Computed values

At the r2SCAN level, mercury-doped InP (F-43m) with a dopant concentration of 3.1×10²⁰ atoms/cm³ (1.56% of the indium replaced) (periodic array of neutral dopants, at the undoped r2SCAN+rVV10 lattice, site symmetry -43m) (remark: not checked against measurements) shows a mean bond distance between the mercury atom and its first neighbours of 2.546 Å, a displacement of the Hg atom from its ideal lattice site of 0.00 Å and an average first-shell distance around the replaced atom in the undoped lattice of 2.549 Å.